intermetallic Ca2Zn3 (#71) by HSE06 => electronic density of states near the Fermi level (within about 0.4 eV) 0.461 states/eV per atom, G_VRH 25.78 GPa, Hill Young's modulus EH 63.34 GPa, VRH Poisson's ratio 0.229
yttrium molybdenum carbide (Y3MoC3) (#63) by PBEsol => electronic density of states near the Fermi level (within about 0.4 eV) 0.428 states/eV per atom, G_VRH 65.90 GPa, Hill Young's modulus EH 167.2 GPa, VRH Poisson's ratio 0.269
intermetallic Ni3Pd3AgBi (#38) by HSE06 => electronic density of states near the Fermi level (within about 0.4 eV) 0.304 states/eV per atom, spin polarization P close to the Fermi level -5.17 %, largest local magnetic moment (spin contribution) 1.019 Bohr magnetons
2H-NbS2 (P63/mmc), La substituting for Nb, 1 in 8 by r2SCAN+D3(BJ) => electronic density of states near the Fermi level (within about 0.4 eV) 0.543 states/eV per atom